[HSE] Zn7Al2Ge7As16 (No. 81), non-spin-polarized: formation energy per atom = -0.26 eV per atom
[HSE] Fe2TiO4 (Fd-3m): theoretical smallest direct gap = 2.93 eV, density = 4.81 g/cm3, energy above the lowest-energy combination of other phases = 12 meV atom⁻¹; vs experimental value: band gap = 2.2 eV, density = 4.771 g/cm³ (ulvöspinel, calculated from X-ray cell)